Simulation summary

Within r²SCAN+D4, tetragonal mercury selenide (P4_2/mnm, #136) is found to have a theoretical HOMO-LUMO energy gap ΔEHL of 0.000 eV. A chromium substitutional on niobium (Cr(Nb)) in cubic Nb3Al2C (P4_132, #213) (on 1 of 24 sublattice sites) was studied in DFT (r2SCAN) (remark: doubtful: the moment doesn't fit the electron count, so bands are partly filled on this k-mesh), where its theoretical HOMO-LUMO energy gap ΔEHL equals 0.000 eV.